DFT results

tetragonal Mg₂SiGeAs₄ (I4̄, no. 82) was studied in DFT (PBEsol) (remark: doubtful), where its mean electronic relative permittivity equals 11.28 and its long-wavelength refractive index (mean over directions) equals 3.359.